Computed values

1. Fe3Co4Ge2 in No. 164: r2SCAN, for the best-conducting or the mean polarisation (remark: above a zero of ε1 at 1.41 eV that is too damped to count) energy ħω_pl of the lowest plasma resonance (highest-conductivity or mean polarisation) 17.66 eV
2. Zr2GeAsTe2 in No. 115: r2SCAN+rVV10 magnetic moment per atom 0.00 μ_B/atom